DFT results

With r²SCAN, we obtain for Ba₂Pd₃P₃ [Immm] a G-modulus of 40.2 GPa, a Young's modulus of 105 GPa, a Poisson coefficient of 0.30, a ρ of 6.86 g/cm3, a bulk modulus B of 87.5 GPa and a Ranganathan–Ostoja-Starzewski anisotropy index of 0.09.
Calculations on Cd(H2PO2)2 [C2/c] with r2SCAN+rVV10 yield a G-modulus of 9.0 GPa, a Young's modulus of 24.2 GPa, a Poisson coefficient of 0.34, a ρ of 3.13 g/cm3, a bulk modulus B of 23.9 GPa and a Ranganathan–Ostoja-Starzewski anisotropy index of 1.2.